Crystal  Space group  Functional  Result
double perovskite NbLa2LiO6  -  DFT (r2SCAN)  highest Γ-point phonon frequency without LO–TO splitting 716 cm-1; Raman scattering efficiency of the strongest peak in the 120–400 cm⁻¹ range 72.9 10⁻⁹ per cm and steradian; combined scattering efficiency of all Raman peaks from 120 to 400 cm⁻¹ (longitudinal optical phonons omitted) 420.0 10⁻⁹ per cm and steradian; fraction of the full spectrum's integrated Raman intensity due to the strongest line from 120 to 400 cm⁻¹ 7 %
Ca2YNbO6  P21/c  DFT (r2SCAN)  highest Γ-point phonon frequency without LO–TO splitting 768 cm-1; wavenumber of the most intense Raman band in the 120–400 cm⁻¹ region 262 cm-1; Raman scattering efficiency of the strongest peak in the 120–400 cm⁻¹ range 38.8 10⁻⁹ per cm and steradian; combined scattering efficiency of all Raman peaks from 120 to 400 cm⁻¹ (longitudinal optical phonons omitted) 160.0 10⁻⁹ per cm and steradian; fraction of the full spectrum's integrated Raman intensity due to the strongest line from 120 to 400 cm⁻¹ 9 %